{"formula": "GaAlAs2", "sg": "P3m1", "case": "(11-20) surface, 8.0 Å film", "xc": "PBEsol", "valence band maximum below the vacuum level [eV]": 5.37}
{"formula": "Mg₂Hf₃O₈", "sg": "P6₃mc", "case": "In_{Mg} (4-fold site), 1 in 4", "xc": "PBEsol", "theoretical widest band gap in the vicinity of the Fermi level [eV]": 2.856, "theoretical energy gap between occupied and unoccupied states [eV]": 0.000}
{"formula": "ordered Ga₀.₅Al₀.₅N", "sg": "Cm", "xc": "PBE", "unit-cell edge length a [Å]": 16.48, "b lattice parameter [Å]": 3.172, "c [Å]": 5.139}
{"formula": "BaYCu₂O₅", "sg": "P4/mmm", "case": "V_{Cu}⁰, 36-atom cell", "xc": "PBE", "electronic density of states near the Fermi level (within about 0.4 eV) [states/eV per atom]": 0.484}
{"formula": "AlGa₅P₃As₃", "sg": "Cm", "xc": "PBEsol", "ρ [g/cc]": 4.485, "mean NN distance [Å]": 2.381, "unit-cell edge length a [Å]": 6.798, "b lattice parameter [Å]": 11.77, "c [Å]": 6.802, "angle β between the conventional lattice vectors a and c [°]": 109.4}
{"formula": "alpha-WB", "sg": "I41/amd", "lab value": "formation enthalpy -66.1 kJ/mol (tetragonal, 298 K)", "xc": "SevenNet-0 (machine-learned potential)", "enthalpy of formation [eV atom⁻¹]": -0.47}
{"formula": "ordered In₀.₅Al₀.₂₅Ga₀.₂₅P₀.₇₅As₀.₂₅", "sg": "Amm2", "case": "V_{P}⁰ (next to 1 Al, 1 Ga and 2 In), 32-atom cell", "xc": "LDA", "remark": "doubtful", "total magnetic moment per cell [μB]": 0.000, "largest single-site spin moment (m_max) [μB]": 0.000}
{"formula": "BaMg₂", "case": "(10-10)-oriented film, about 11 Å thick, with In for the outermost Mg", "xc": "LDA", "electronic density of states near the Fermi level (within about 0.2 eV) [states/eV per atom]": 0.934}
{"formula": "B₆C₃SeS₂", "case": "freestanding sheet", "xc": "HSE06", "remark": "doubtful", "valence band maximum below the vacuum level [eV]": 5.29}
{"formula": "Pb₃Se₂Te", "sg": "P2₁/m", "xc": "SevenNet-0 (machine-learned potential)", "enthalpy of formation [eV atom⁻¹]": -0.53}
{"formula": "(110) zinc blende AlAs surface", "sg": "F-43m", "case": "12.2 Å film", "lab value": "AlAs (F-43m): ionisation energy 6 eV", "xc": "HSE06", "valence band maximum below the vacuum level [eV]": 5.80}
{"formula": "CdCl2-type CdBr2", "sg": "R-3m", "case": "sheet, 1 layer", "xc": "CHGNet 0.3.0+D3(BJ) (machine-learned potential)", "cleaving energy [J/m2]": 0.20}
{"formula": "(11-20) Sr₂AgAuBi₂ surface", "sg": "P-6m2", "case": "4.9 Å film", "xc": "HSE06+D3(BJ)", "EA [eV]": 3.02}
{"formula": "LiRhAl2", "sg": "I4/mmm", "case": "neutral Al-on-Li antisite, under +2% of biaxial strain in the (001) plane, 32-atom cell", "xc": "PBEsol", "electronic density of states near the Fermi level (within about 0.4 eV) [states/eV per atom]": 0.352}
{"formula": "ordered HfTe₁.₇₅Se₀.₂₅", "case": "freestanding sheet", "xc": "MACE-MPA-0 (machine-learned potential)", "enthalpy of formation [eV atom⁻¹]": -0.92}
{"formula": "Cd₃In", "sg": "Pm-3m", "xc": "r2SCAN", "unit-cell edge length a [Å]": 4.499, "ρ [g/cc]": 8.245, "mean NN distance [Å]": 3.181, "mean interatomic distance between cadmium and its 12 nearest neighbouring atoms [Å]": 3.181}